Calculated properties

Compound & Functional & Remark & Migration energy of the Au self-interstitial atom (SIA) in the [1-45] direction [eV] \\
\hline
Au self-diffusion along the Σ7 (321)[-111] symmetric tilt grain boundary in fcc Au & r²SCAN & this method missed its lab check; may depend on the cell's width & 0.38 \\